Computed values

RPBE gives the (130) surface of orthorhombic platinum silicide (Pt₃Si₂) (Cmcm) an adsorption energy of H by RPBE of -0.389 eV, an adsorption energy of CO by RPBE of -0.89 eV and an adsorption energy of H less that of CO by RPBE of 0.50 eV.

DFT-PBEsol predicts that a dilute Li solute in Ti2Si (I4/mcm) has a heat of solution of Li of 1.43 eV, a heat of solution of Li at saturation of 1.43 eV and a change of volume by one atom of Li of 1.7 Å³.

DFT-r2SCAN predicts that dilute-limit Co incorporation in tetragonal zirconium cobalt silicide (Zr₁₆CoSi₇) (I422) has a heat of solution of the dopant of 0.15 eV, a heat of solution of the dopant at saturation of 0.79 eV, a change of volume by one atom of the dopant of -1.3 Å³ and a binding energy of the dopant with a vacancy of -0.04 eV.

As measured, PbZrO3 (Pbam) has a density of 8.3 g/cm³. DFT-r2SCAN predicts that PbZrO3 (Amm2) has a density of 7.84 g/cm³, an energy above competing phases of 38 meV/atom and a cohesive energy of 6.09 eV/atom.